Calculated properties

formula, symmetry, system, theory, remark, electron effective mass m* [m₀], experimental value
C6H11NO2, No. 2, "under uniaxial strain of +1.5% in the [010] direction, other dimensions fixed", HSE06+D3(BJ), doubtful: a label or description may not fit the structure that was computed, 2.03, -
Ba4SbBr5, No. 12, -, GGA-PBEsol, -, 0.70, -
ordered Zr0.75Ti0.25O2, No. 121, -, optB88-vdW, doubtful, 2.76, -
ordered Ga0.25Al0.75P0.5Sb0.5, No. 38, "under uniaxial strain of -3% in the [001] direction, other dimensions fixed", optB88-vdW, -, 0.16, -
Cu3VS3Te, R3m, -, OFR2, -, 1.68, -
Na2TlNbO4, No. 121, "under biaxial strain of +2% in the (110) plane, other dimensions fixed", r²SCAN, -, 0.67, -
Li3BiO4, No. 121, -, r²SCAN-L, -, 0.52, -
C (carbon), No. 12, "under uniaxial strain of +1% in the [100] direction, other dimensions fixed", vdW-DF2, -, 0.47, "unstrained C (diamond, Fd-3m): electron mass 0.386 m_e (single crystal, conductivity, time-resolved cyclotron resonance)"